DFT results

hexagonal gallium telluride (space group P63/mmc), substitutional Ir impurity at the Te site (Ir_Te), 1-in-16 replacement
functional: vdW-DF3-opt1
remark: doubtful: it includes the strain energy of another functional's geometry
ΔE_sub: 2.73 eV

RuPtP (ruthenium platinum phosphide) (space group F-43m), (110)-oriented surface, 11.8 Å thick
functional: HSE06
vacuum work function: 4.96 eV

anti-ThCr2Si2-type La2BiO2, substitutional N impurity at the O site (N_O), 1-in-10 replacement
functional: PBEsol
D(E) averaged from about 0.4 eV below to about 0.4 eV above E_F: 0.176 states/eV per atom

BiTeS(001) surface (space group C2/m), 11.3 Å thick
functional: HSE06
EA: 3.68 eV